Computed values

NaLiReBr6 (P-31c) by r2SCAN+rVV10 => max. atomic-sphere spin moment ms 1.96 Bohr magnetons